Calculated properties

* Fe2TlS2 (space group I4/mmm): HSE06 hybrid DFT (remark: doubtful: it includes the strain energy of another functional's geometry) heat of formation 0.16 eV per atom